Simulation summary

Ga2SnTe (I-42d) by r2SCAN+rVV10 => BTE-calculated LTC along the a axis at 300 K using r2SCAN 9.73 W/m·K, phonon thermal conductivity along b at 300 K from r²SCAN Boltzmann transport calculations 9.73 W/m·K, lattice contribution to the c-axis thermal conductivity at 300 K from Boltzmann transport theory at the r2SCAN level 8.47 W/m·K, MFP below which phonons contribute 50% of κ_lat at 300 K (r²SCAN, BTE) 141.7 nm, direction-averaged phonon thermal conductivity of the isotopically pure crystal at 300 K from the Boltzmann transport equation with r2SCAN 9.48 W/m·K, four-phonon contribution to the total scattering rate of heat-carrying phonons at 300 K (BTE, r2SCAN) 13.5 %
triclinic La2B4O9 (P-1) by r2SCAN => BTE-calculated LTC along the a axis at 300 K using r2SCAN 6.52 W/m·K, phonon thermal conductivity along b at 300 K from r²SCAN Boltzmann transport calculations 5.18 W/m·K, lattice contribution to the c-axis thermal conductivity at 300 K from Boltzmann transport theory at the r2SCAN level 5.71 W/m·K, MFP below which phonons contribute 50% of κ_lat at 300 K (r²SCAN, BTE) 64.1 nm, direction-averaged phonon thermal conductivity of the isotopically pure crystal at 300 K from the Boltzmann transport equation with r2SCAN 5.67 W/m·K, four-phonon contribution to the total scattering rate of heat-carrying phonons at 300 K (BTE, r2SCAN) 2.8 %
monoclinic Cu2ZnSiTe2Se2 (C2) by r2SCAN => BTE-calculated LTC along the a axis at 300 K using r2SCAN 5.54 W/m·K, phonon thermal conductivity along b at 300 K from r²SCAN Boltzmann transport calculations 5.96 W/m·K, lattice contribution to the c-axis thermal conductivity at 300 K from Boltzmann transport theory at the r2SCAN level 6.04 W/m·K, MFP below which phonons contribute 50% of κ_lat at 300 K (r²SCAN, BTE) 126.1 nm, direction-averaged phonon thermal conductivity of the isotopically pure crystal at 300 K from the Boltzmann transport equation with r2SCAN 5.83 W/m·K, four-phonon contribution to the total scattering rate of heat-carrying phonons at 300 K (BTE, r2SCAN) 12.3 %
Cd2TeS (R3m) by r2SCAN+rVV10 => BTE-calculated LTC along the a axis at 300 K using r2SCAN 3.71 W/m·K, phonon thermal conductivity along b at 300 K from r²SCAN Boltzmann transport calculations 3.71 W/m·K, lattice contribution to the c-axis thermal conductivity at 300 K from Boltzmann transport theory at the r2SCAN level 3.22 W/m·K, MFP below which phonons contribute 50% of κ_lat at 300 K (r²SCAN, BTE) 57.2 nm, direction-averaged phonon thermal conductivity of the isotopically pure crystal at 300 K from the Boltzmann transport equation with r2SCAN 3.59 W/m·K, four-phonon contribution to the total scattering rate of heat-carrying phonons at 300 K (BTE, r2SCAN) 34.0 %
wurtz-kesterite Li2ZnSnS4 by r2SCAN => BTE-calculated LTC along the a axis at 300 K using r2SCAN 8.81 W/m·K, phonon thermal conductivity along b at 300 K from r²SCAN Boltzmann transport calculations 7.70 W/m·K, lattice contribution to the c-axis thermal conductivity at 300 K from Boltzmann transport theory at the r2SCAN level 7.84 W/m·K, MFP below which phonons contribute 50% of κ_lat at 300 K (r²SCAN, BTE) 115.7 nm, direction-averaged phonon thermal conductivity of the isotopically pure crystal at 300 K from the Boltzmann transport equation with r2SCAN 8.06 W/m·K, four-phonon contribution to the total scattering rate of heat-carrying phonons at 300 K (BTE, r2SCAN) 10.9 %
Ruddlesden-Popper Ba2ZrO4 by r2SCAN => BTE-calculated LTC along the a axis at 300 K using r2SCAN 3.95 W/m·K, phonon thermal conductivity along b at 300 K from r²SCAN Boltzmann transport calculations 3.95 W/m·K, lattice contribution to the c-axis thermal conductivity at 300 K from Boltzmann transport theory at the r2SCAN level 2.95 W/m·K, MFP below which phonons contribute 50% of κ_lat at 300 K (r²SCAN, BTE) 11.0 nm, direction-averaged phonon thermal conductivity of the isotopically pure crystal at 300 K from the Boltzmann transport equation with r2SCAN 3.63 W/m·K, four-phonon contribution to the total scattering rate of heat-carrying phonons at 300 K (BTE, r2SCAN) 18.2 %
Na2HgGeO4 (I-4) by r2SCAN => BTE-calculated LTC along the a axis at 300 K using r2SCAN 1.80 W/m·K, phonon thermal conductivity along b at 300 K from r²SCAN Boltzmann transport calculations 1.80 W/m·K, lattice contribution to the c-axis thermal conductivity at 300 K from Boltzmann transport theory at the r2SCAN level 1.27 W/m·K, MFP below which phonons contribute 50% of κ_lat at 300 K (r²SCAN, BTE) 9.7 nm, direction-averaged phonon thermal conductivity of the isotopically pure crystal at 300 K from the Boltzmann transport equation with r2SCAN 1.63 W/m·K, four-phonon contribution to the total scattering rate of heat-carrying phonons at 300 K (BTE, r2SCAN) 29.6 %
AgZn2GaTe4 (I-42m) by r2SCAN+rVV10 => BTE-calculated LTC along the a axis at 300 K using r2SCAN 4.52 W/m·K, phonon thermal conductivity along b at 300 K from r²SCAN Boltzmann transport calculations 4.52 W/m·K, lattice contribution to the c-axis thermal conductivity at 300 K from Boltzmann transport theory at the r2SCAN level 4.22 W/m·K, MFP below which phonons contribute 50% of κ_lat at 300 K (r²SCAN, BTE) 134.7 nm, direction-averaged phonon thermal conductivity of the isotopically pure crystal at 300 K from the Boltzmann transport equation with r2SCAN 4.46 W/m·K, four-phonon contribution to the total scattering rate of heat-carrying phonons at 300 K (BTE, r2SCAN) 22.5 %